Simulation summary

rhombohedral SnPbSTe [R3m], (11-20) facet, 4.3 Å thick film; hybrid DFT (HSE06); electron affinity 3.22 eV
YNbO4 [P2/c], (001) surface, 10.5 Å film; DFT (r2SCAN); electron affinity 3.56 eV